First-principles data

amorphous SiO₂ with 4.1 OH/nm², band of the symmetric C-H stretch of CH3 bonded to Si (2 modes per cell) at the reacting site after the step O-H* + SiMe3(NMe2) → O-SiMe2(NMe2)* + CH4, in-plane cell area of 1.5 nm² | r2SCAN+rVV10 (remark: such values missed their lab check in r2SCAN+rVV10; one small patch, and a learned potential made the glass; noisy force constants; the product may have lower forms) | harmonic vibrational frequency (intensity-weighted average): 3020 1/cm | anharmonic wavenumber estimated from a Morse potential: 2892 1/cm | harmonic frequency of the deuterated isotopologue (D replacing H): 2171 1/cm
hydroxylated α-Al2O3(0001), with 15.3 bridging OH per nm², band of the bend of OH bonded to two Al (mixed with the bend of OH bonded to two Al and Mo; the 2nd highest in wavenumber of 4 such; 5 modes per cell) at the reacting site after the step O-H* + O-MoF5* → (O)2MoF4* + HF (earlier: MoF6 binds at O-H and loses F as HF), 1.4 nm² cell | DFT-PBEsol (remark: such values missed their lab check in r2SCAN+rVV10; the product may have lower forms) | harmonic vibrational frequency (intensity-weighted average): 923 1/cm
hydroxylated (1̄11) face of monoclinic-phase HfO₂ with singly coordinated OH at 2.3 nm⁻² and bridging OH at 2.3 nm⁻², band of the bend of OH bonded to two Hf (the highest in wavenumber of 5 such; 2 modes per cell) at the reacting site after the step (O)2HfCl2* + H2O → (O)2HfCl(OH)* + HCl (earlier: HfCl4 binds at O-H and loses Cl as HCl, then the grafted group loses Cl as HCl to another O-H), in-plane cell area of 1.3 nm² | DFT-PBEsol (remark: such values missed their lab check in r2SCAN+rVV10; the product may have lower forms) | harmonic vibrational frequency (intensity-weighted average): 1137 1/cm
Si(001)-2×1 with adsorbed Cl on all spectator sites, band of the bend of SiH bonded to three Si (2 modes per cell) at the reacting site after the step H2Se(g) → SeH* + H* (at the two atoms of one dimer (bare Si and bare Si)), in-plane cell area of 2.4 nm² | DFT-PBEsol (remark: the product may have lower forms) | harmonic vibrational frequency (intensity-weighted average): 576 1/cm
β-Si3N4 [P63/m], C on Si's site next to O on N's site, charge -2, C1 symmetry, local vibrational mode: the highest of 2 found about its light atoms, an asymmetric Si-O-Si stretch | HSE06 at r2SCAN's lattice (remark: may lie within the host's longitudinal optical band) | ω_harm: 1173 1/cm
wurtzite ZnO [P63mc], Li on Zn's site next to N on O's site, charge -1, C3v symmetry, local vibrational mode: the 3rd highest of 4, degenerate, in a phonon gap | HSE06 at r2SCAN's lattice (remark: its lab check passed, but had no case like this) | ω_harm: 342 1/cm
H-terminated Ge(110) (apart from the reaction site), band of the bend of GeH bonded to three Ge (6 modes per cell) at the reacting site after the step H2S(g) → SH* + H* (at two bonded surface atoms (bare Ge and bare Ge)), in-plane cell area of 1.4 nm² | DFT-PBEsol (remark: the product may have lower forms) | harmonic vibrational frequency (intensity-weighted average): 532 1/cm
wurtzite AlN [P63mc], vacancy of Al next to interstitial H, charge 0, Cs symmetry, local vibrational mode: the highest of 3, mainly a stretch of N-H | DFT-r2SCAN (remark: the ground state's spin is unsure) | ω_harm: 3344 1/cm | wavenumber ν̃ in the harmonic approximation for ²H on the defect's H site: 2440 1/cm | harmonic vibrational frequency with one ¹⁴N atom 1.03 Å from the defect's H replaced by ¹⁵N: 3336 1/cm
4H-silicon carbide, Si self-interstitial, 4H polytype, charge -2, C1 symmetry, local vibrational mode: the 4th highest of 4 found about its light atoms, mostly of atoms other than the defect's Si, in a phonon gap | DFT-r2SCAN (remark: its lab check passed, but had no case like this; further local modes may be missing) | ω_harm: 659 1/cm | harmonic LVM frequency ω with ³⁰Si instead of ²⁸Si as the defect Si atom: 658 1/cm
gaseous SiH2⁺, doublet, cation of: silylene | ωB97X-D3(BJ) | ω_harm (mode 1 of 3, numbered by increasing wavenumber): 915 1/cm | ω_harm (mode 2 of 3, numbered by increasing wavenumber): 2198 1/cm | ω_harm (mode 3 of 3, numbered by increasing wavenumber): 2271 1/cm
InGaZnO4 [P2/m], Si on Ga's site next to a vacancy of In, Ga and Zn ordered in rows, charge -2, C1 symmetry, local vibrational mode: the 3rd highest of 4 | DFT-r2SCAN (remark: its lab check passed, but had no case like this) | ω_harm: 826 1/cm | harmonic LVM frequency ω with ³⁰Si instead of ²⁸Si as the defect Si atom: 816 1/cm | harmonic wavenumber after ¹⁶O → ¹⁸O isotopic substitution of one oxygen atom 1.66 Å from the defect's silicon: 810 1/cm